First-principles data

Formula & Space group & observed & Method & Result \\
\hline
T′-La2O4Pd & I4/mmm & - & HSE06 & calculated minimum direct band gap 1.34 eV \\
Fe4Pt & R-3m & - & PBE & theoretical density 10.85 g/cm^3; energy above the convex hull of competing phases 23 meV per atom; cohesion energy 5.11 eV per atom; density of states at the Fermi energy 0.71 per eV per atom \\
alpha-PbO2-type CaCl2 & - & CaCl2 (Pnnm): cohesive energy = 4.23 eV per atom; CaCl2 (hydrophilite, Pnnm): density = 2.15 g/cm³ & r2SCAN+rVV10 & theoretical density 2.26 g/cm^3; energy above the convex hull of competing phases 8 meV per atom; cohesion energy 4.41 eV per atom \\
SbSe2Tl & R3m & - & r2SCAN & theoretical density 6.89 g/cm^3; energy above the convex hull of competing phases 15 meV per atom; cohesion energy 2.80 eV per atom \\